DFT-PBEsol gives diffusion of the Co vacancy along the coincidence interface of Si-terminated CoSi2(111) with N-terminated WC-type TaN(0001) (surface cell ratio 7:12, misorientation 10.9°, ε1 = -2.2% and ε2 = -2.2% in TaN) (remark: the same calculation in r2SCAN missed its lab check; an idealized interface; a lower structure may exist; the clean interface may be only metastable) a migration barrier along [-101] of 1.58 eV, a migration barrier along [1-21] of 1.58 eV, a lowest activation energy for migration along the boundary minus that in the bulk of -0.98 eV and a migration barrier in the easiest direction minus the bulk's, plus the segregation energy of -2.14 eV.
r2SCAN+rVV10 predicts that the band of the antisymmetric Hf-O stretch of O bonded to two Hf (mixed with the skeletal bend at Hf bonded to seven O; one mode per cell) at the reacting site before the step (O)2HfCl2* + H2O → (O)2HfCl(OH)* + HCl (earlier: HfCl4 binds at O-H and loses Cl as HCl, then the grafted group loses Cl as HCl to another O-H) on hydroxylated (-111)-oriented monoclinic HfO2 surface with 2.3 × 10¹⁴ terminal and 2.3 × 10¹⁴ bridging OH per cm² (1.3 nm² supercell) has a mean length of the bonds involved in the stretch of 1.916 Å, a bond-projected interatomic force constant in Cartesian coordinates of 21.4 eV/Å² and a participation of the named motion in the band of 69 %.